r2SCAN gives an N vacancy near the interface of pseudomorphic Al0.25Ga0.75N on GaN(0001) (6.2 Å into the GaN from interface 2, the N face, (000-1), of GaN against Al0.25Ga0.75N, total charge +2, reaction: H in the N vacancy → the vacancy + H on a nearby anion) (remark: one path at one site in one model; the products have a lower arrangement; not checked against measurements) an activation energy of the reverse reaction of 0.77 eV and an energy of the final state relative to the initial state of 1.53 eV.
RPBE//r²SCAN+rVV10 predicts that the reaction SiH2* → SiH* + H* (decomposition of an adsorbed fragment; the group's H moves to a surface Si atom that is two bonds from its site) bridging the two atoms of one dimer (Si and Si) on otherwise bare Si₀.₅Ge₀.₅(001)-2×1 surface, biaxially strained by −2.0% to match the in-plane lattice of Si (2.36 nm² simulation cell) (remark: r2SCAN+rVV10 missed its lab check on barriers; one random arrangement of the alloy; the path was followed in a higher electronic state) has a reverse reaction barrier of 0.80 eV.
r2SCAN predicts that an O vacancy near the interface of Al2O3 on Al0.25Ga0.75N(0001) (1.1 Å into the amorphous Al2O3 from interface 1, the Ga face, (0001), of Al0.25Ga0.75N against Al2O3, total charge 0, reaction: the O vacancy + H2 → 2 H on its cations) (remark: one path at one site in one model; a doubtful saddle; no saddle lies above both ends; not checked against measurements) has an activation energy of the reverse reaction of 2.17 eV.
r²SCAN+rVV10 gives the reaction NH2* + H2S → SH* + NH3 (surface group's replacement) on amorphous Si3N4 with 4.3 NH2 and 4.3 NH per nm² (computational cell spanning 1.16 nm^2) (remark: not checked against measurements; a higher saddle may lie on the way; its edge-sharing tetrahedra may be unusually reactive; one patch of a glass that a learned potential made; the by-product is still bonded) a ΔE‡_rev (adsorbed products → TS) of 0.19 eV.
HISS gives an O vacancy near the interface of amorphous Al₂O₃ on monolayer WSe₂ (1.7 Å into the amorphous Al2O3 from interface 1, total charge +2, reaction: H in the O vacancy + H on a nearby anion → the vacancy + H2) (remark: one path at one site in one model; the vacancy has moved by the end; may include a change elsewhere in the stack; a higher saddle may be missing; more than one step, with one saddle converged; not checked against measurements) an activation energy of the reverse reaction of 2.26 eV.
LC-ωPBE gives a Si dangling bond (backed by two Si and one Ge, a centre of the Pb family) near the interface of SiO2 on Si0.5Ge0.5(001) strained to Si (0.9 Å into the Si0.5Ge0.5 from interface 1, total charge 0, reaction: Si• + HCl → Si-Cl + H) (remark: one path at one site in one model; a route with other bond changes is lower; the released atom ends up bonded, not free; the products have a lower arrangement; not checked against measurements) an activation energy of the reverse reaction of 1.11 eV.
RPBE gives an unsaturated As bond with As, Ga and In back-bonds, one each, near the interface of Al₂O₃ on As-terminated In₀.₅Ga₀.₅As(001) (1.3 Å into the In0.5Ga0.5As from interface 1, the upper As-terminated (001) face of In0.5Ga0.5As against Al2O3, total charge 0, reaction: among the atoms of As• + HCl, a step that breaks Al-O and Cl-H and forms As-H, Al-Cl, O-Al, O-Al, Al-O and Al-Cl) (remark: one path at one site in one model; a more direct path may be much lower; may include a change elsewhere in the stack; not checked against measurements) an activation energy of the reverse reaction of 2.08 eV.
RPBE predicts that vacant O site near the junction of HfO₂ with the (001) surface of Si (1.1 Å into the amorphous HfO2 from interface 1, the upper (001) face of Si against HfO2, total charge 0, reaction: the O vacancy + H2 → 2 H on its cations) (remark: one path at one site in one model; the bonds that change differ from those named; more than one step, with one saddle converged; not checked against measurements) has an activation energy of the reverse reaction of 0.99 eV.
RPBE//r²SCAN+rVV10 predicts that the etch step (*Ge)2(*GeCl)GeCl + H2O(g) + H2O(g) → (*Ge)2(*GeCl)Ge(OH) + HCl(g) + H2O(g) (H2O replacing Cl, with a second H2O as the proton's relay) on Cl-terminated Ge(100)-(2×1) (one Cl per dimer atom) (lateral cell size: 1.28 nm²) (remark: r2SCAN+rVV10 missed its lab check on barriers; a higher saddle may lie on the way; a lower path may exist; the saddle may be that of another motion) has a ΔE‡_rev (adsorbed products → TS) of 0.52 eV.
r²SCAN+rVV10 gives the reaction Al(CH3)3(g) + H* → Al(CH3)2* + CH4(g) (exchange with a surface group; the molecule's C atom bonds to the surface group's H atom, and the rest of the molecule stays on the surface) at a surface In atom on H-passivated InN(0001) (H adatoms at 0.75 per surface atom, 1.30 nm² cell) (remark: not checked against measurements; a carrier lies partly on the slab's underside; the barrier may be largely the molecule's release from another site; the product isn't quite the equation's) a ΔE‡_rev (adsorbed products) of 1.71 eV.
RPBE//r²SCAN+rVV10 gives the etch step (*O)2SiF(OH) + HF(g) + NH3(g) → (*O)2SiF2 + H2O(g) + NH3(g) (HF replacing OH, with NH3 as the proton's relay) on α-quartz SiO2(0001) with 9.7 geminal silanols per nm² (1.44 nm² cell) (remark: r2SCAN+rVV10 missed its lab check on barriers; a higher saddle may lie on the way; the saddle covers only a later part of the step; the saddle covers only part of the step; the saddle may be that of another motion) a ΔE‡_rev (adsorbed products → TS) of 0.48 eV.
HSE06 predicts that a C adatom dangling bond above a second-layer C, backed by three Si, near the nitrided SiO₂/4H-SiC interface on the polar faces (0.5 Å into the amorphous SiO2 from interface 1, the Si face, (0001), of 4H-SiC against nitrided SiO2, total charge +1, reaction: C-H → bare C + H in a nearby bond) (remark: one path at one site in one model; a route with other bond changes is lower; the bonds that change differ from those named; an end point may not be fully relaxed; more than one step, with one saddle converged; the path dips below its end; this method missed its lab check) has an activation energy of the reverse reaction of 0.47 eV.
HSE06-D3(BJ)//r²SCAN+rVV10 predicts that the ligand transfer O* + COF2 → O-COF* + F*, which hands F to a top Y atom (originally bonded to 5 O) on bare bixbyite Y2O3(111) (1.94 nm² cell) (remark: not checked against measurements; a higher saddle may lie on the way; the saddle covers only a later part of the step; the saddle covers only part of the step) has an Ea,rev of 1.46 eV.
rev-vdW-DF2//r²SCAN+rVV10 predicts that the etch step *ZnCl + HCl(g) → *ZnCl-Cl + H (on 1 S) (HCl splitting its H-Cl bond; once the site has reacted with 1 HCl) on bare ZnS(110) (zinc-blende phase) (in-plane supercell area: 1.22 nm2) (remark: not checked against measurements; a barrierless path may exist; a higher saddle may lie on the way; the saddle covers only a later part of the step; the saddle covers only part of the step) has an Ea,rev of 0.06 eV.
r²SCAN+rVV10 gives the etch step *RuF3 + *F → RuF4(g) (the Ru is an adatom, and takes F from the terrace) on Ru(10-10) with 1.1 F per nm² on its terrace (0.92 nm² cell) (remark: not checked against measurements; a higher saddle may lie on the way; r2SCAN+rVV10's magnetism here may be an artefact) a barrier for the reverse step, starting from the adsorbed products of 0.31 eV.
HSE06 predicts that a near-interface O vacancy in HfO₂/SiO₂/strained Si₀.₇₅Ge₀.₂₅(001) (in-plane lattice constant of Si) (0.3 Å into the Si0.75Ge0.25 from interface 1, the upper (001) face of Si0.75Ge0.25 against SiO2, total charge 0, reaction: Si-Si + H2S → Si-SH + H-Si) (remark: one path at one site in one model; an end point may not be fully relaxed; more than one step, with one saddle converged; the path dips below its end; not checked against measurements) has an activation energy of the reverse reaction of 0.55 eV.
RPBE predicts that the Si dangling bond with one Ge, one O and one Si neighbour near the interface of HfO₂/SiO₂ on (001)-oriented Si₀.₅Ge₀.₅ strained to Si (0.4 Å into the Si0.5Ge0.5 from interface 4, the lower (001) face of Si0.5Ge0.5 against SiO2, total charge 0, reaction: among the atoms of Si• + HF, a step that breaks Hf-F and forms Si-F) (remark: one path at one site in one model; a more direct path may be much lower; the products have a lower arrangement; not checked against measurements) has an activation energy of the reverse reaction of 0.62 eV.
RPBE gives a Si dangling bond (backed by three Si, a centre of the Pb family) near the interface of SiO2 on Si(110) (0.9 Å into the Si from interface 1, total charge 0, reaction: Si• + H2S → Si-SH + H) (remark: one path at one site in one model; the bonds that change differ from those named; the released atom ends up bonded, not free; the products have a lower arrangement; not checked against measurements) an activation energy of the reverse reaction of 0.42 eV.
RPBE//r²SCAN+rVV10 predicts that the etch step F(g) → F (on its neighbour Si), with none of the surface's bonds parted (the first reaction of F• near the Si-Si dimer bond of (*Si)2(*SiI)SiI) on Si(100)-(2×1):I with one I on each dimer atom (in-plane supercell area: 1.18 nm2) (remark: r2SCAN+rVV10 missed its lab check on barriers; a barrierless path may exist; a higher saddle may lie on the way; another bond may react more easily; includes the strain of a crowded layer; its electronic state is in doubt; semilocal DFT tends to lower or remove radicals' barriers; the etchant has already bound at the start; the path was followed in a higher electronic state; the saddle covers only part of the step; the saddle may be that of another motion) has an Ea,rev of 0.29 eV.
RPBE//r²SCAN+rVV10 gives the reaction H* + H* → H2(g) (recombinative desorption) at two bonded surface atoms (Ga-H and P-H) on otherwise clean GaP(110) surface (computational cell spanning 1.25 nm^2) (remark: r2SCAN+rVV10 missed its lab check on barriers; a higher saddle may lie on the way; a state may be no true minimum) a ΔE‡_rev (adsorbed products → TS) of 1.38 eV.
RPBE predicts that a Ga dangling bond (backed by three N) near the interface of Al2SiO5 on GaN(0001) (0.9 Å into the GaN from interface 1, the Ga face, (0001), of GaN against Al2SiO5, total charge 0, reaction: Ga-H → bare Ga + H on a nearby anion) (remark: one path at one site in one model; the products have a lower arrangement; not checked against measurements) has an activation energy of the reverse reaction of 0.07 eV and an energy of the final state relative to the initial state of 1.83 eV.
HSE06-D3(BJ)//r²SCAN+rVV10 gives the etch step (*C)Si(OH)3 + H2O(g) → *CH + Si(OH)4(g) (H2O breaking the last Si-C back bond; once the site has reacted with 2 H2O) on H/4H-SiC(0001) at a coverage of one H on every surface Si site (lateral cell size: 0.98 nm²) (remark: r2SCAN+rVV10 missed its lab check on barriers; may include the relief of strain in an etched pit; on the hexagonally stacked one of this polytype's two terraces) a ΔE‡_rev (adsorbed products → TS) of 4.35 eV.
HSE06 gives an N vacancy near the interface of Si3N4 on the polar faces of Al0.25Ga0.75N (5.8 Å into the Al0.25Ga0.75N from interface 2, the N face, (000-1), of Al0.25Ga0.75N against Si3N4, total charge +2, reaction: H in the N vacancy → the vacancy + H on a nearby anion) (remark: one path at one site in one model; the products have a lower arrangement; not checked against measurements) an activation energy of the reverse reaction of 0.77 eV and an energy of the final state relative to the initial state of 1.46 eV.
HSE06-D3(BJ)//r²SCAN+rVV10 predicts that the etch step *Hf + *OH + HF(g) → *Hf-F + H2O(g) (HF turning OH into H2O) on aminated monoclinic HfO₂ (001), bearing 3.8 bridging NH₂ per nm² and 3.8 bridging OH per nm² (in-plane supercell area: 1.06 nm2) (remark: not checked against measurements; other bonds change too; the path doesn't form the gaseous product; the surface is metastable, as it has a lower form) has a barrier for the reverse step, starting from the adsorbed products of 0.32 eV.